Simulation summary

crystal & system & theory & remark & infrared intensity (per cell, field normal to the surface) [km/mol] \\
\hline
α-cristobalite SiO2(101) surface with 4.9 NH2/nm² & band of the Si-N stretch of NH2 bonded to Si (mixed with the motion of the slab's own bonds; 4 modes per cell) at the reacting site after the step N-H* + HfCl4 → N-HfCl3* + HCl, simulation cell of 1.6 nm² & HSE06-D3(BJ) & not checked against measurements; one of several forms of this termination; the product may have lower forms & 43 \\